r2SCAN gives a Ga atom (bonded to 4 O; 3.68 Å from the defect) at an O vacancy holding one H (charge -1; as H on metal; the missing O was bonded to 2 In and 1 Zn; nearest metals In at 1.6 Å, In at 1.8 Å, Zn at 2.2 Å, Zn at 2.6 Å and In at 3.4 Å) in a-InGaZnO4 at a low density of 5.24 g/cm³ (remark: such values missed their lab check; a learned potential made the glass; metals trap two of the electrons, and in HSE06 such forms are almost never as stable as charge +1; the sign means little, as η is near 1) a ⁷¹Ga quadrupole coupling constant (C_Q) of -7.6 MHz and an electric field gradient asymmetry parameter of 0.90.

HSE06 on r2SCAN geometries gives a Ga atom (bonded to 4 O and 1 H; to 4 O without the defect; 1.65 Å from the defect) at interstitial H (charge -1; as H on metal; nearest metals Ga at 1.6 Å, Ga at 1.7 Å, Ga at 2.5 Å, Ga at 2.6 Å and Ga at 3.2 Å) in Ga2O3 in the amorphous state (remark: such values missed their lab check; a learned potential made the glass; usually not the lowest form at this charge) a ⁷¹Ga quadrupole coupling constant (C_Q) of -16.3 MHz.